Simulation summary

GGA-PBEsol run on CoZrTiSi₂ (space group C2/m) finished: density of states N(E) averaged over approximately EF ± 0.2 eV = 0.718 states/eV per atom
r²SCAN run on ordered W₀.₂₅Mo₀.₇₅N (space group C2/m), uniaxial strain ∥ [001]: -1% finished: density of states N(E) averaged over approximately EF ± 0.2 eV = 0.421 states/eV per atom, ΔE vs. the undeformed cell = 1.610 meV/atom, uniaxial stress (tension positive) = -4.722 GPa
AM05 run on RhMnZr₂ (space group Cmmm) finished: density of states N(E) averaged over approximately EF ± 0.2 eV = 0.458 states/eV per atom
MS0 run on Zn₅AgIr₂ (space group I4/mmm), uniaxial strain ∥ [100]: -0.5% finished: density of states N(E) averaged over approximately EF ± 0.2 eV = 0.363 states/eV per atom